We ran r²SCAN+U on KMn3FeO8 [Cm] and found that its separation of the two highest valence bands in the VBM spin channel is 0.18 eV.
When Ba2TmMoO6 [I4/mmm] is calculated with r²SCAN+U, the separation of the two highest valence bands in the VBM spin channel is 1.56 eV.
When KZn2UCl8 [R-3] is calculated with r²SCAN+U, the separation of the two highest valence bands in the VBM spin channel is 0.00 eV and the splitting between the highest spin-up and highest spin-down valence states is 1.95 eV.
We ran r2SCAN on CsCmMo2O8 [Pccm] and found that its separation of the two highest valence bands in the VBM spin channel is 0.07 eV.
When Sr2MnO4 [P21/c] is calculated with r²SCAN+U, the separation of the two highest valence bands in the VBM spin channel is 0.00 eV.
When RaFe2Se3 [Pm] is calculated with r²SCAN+rVV10, the separation of the two highest valence bands in the VBM spin channel is 0.06 eV.
We ran r²SCAN+U on Sr4TiMo3O12 [P2/m] and found that its separation of the two highest valence bands in the VBM spin channel is 0.00 eV.
When Ra3Fe2O6 [I4/mmm] is calculated with r²SCAN+U, the separation of the two highest valence bands in the VBM spin channel is 0.00 eV.
When Mn4Si5O15 [P-1] is calculated with r²SCAN+U, the separation of the two highest valence bands in the VBM spin channel is 0.00 eV.
We ran r²SCAN+U on CaLaV2O6 [Pm] and found that its separation of the two highest valence bands in the VBM spin channel is 0.29 eV.
When Rb2TlNbCl6 [I4/m] is calculated with r²SCAN+rVV10, the separation of the two highest valence bands in the VBM spin channel is 0.01 eV.
We ran r2SCAN on K2ReO4 [C2/m] and found that its separation of the two highest valence bands in the VBM spin channel is 0.00 eV.
When FeTi4(PO4)6 [P-1] is calculated with r²SCAN+U, the separation of the two highest valence bands in the VBM spin channel is 0.76 eV and the splitting between the highest spin-up and highest spin-down valence states is 0.79 eV.
When Tl3In3VBr8 [R-3m] is calculated with r²SCAN+U+rVV10, the separation of the two highest valence bands in the VBM spin channel is 0.00 eV.
When Co(BC4N4)2·2H2O [C2] is calculated with r²SCAN+rVV10, the separation of the two highest valence bands in the VBM spin channel is 0.00 eV and the splitting between the highest spin-up and highest spin-down valence states is 0.83 eV.
When AuTiS2 [P63/mmc] is calculated with r2SCAN, the separation of the two highest valence bands in the VBM spin channel is 1.14 eV.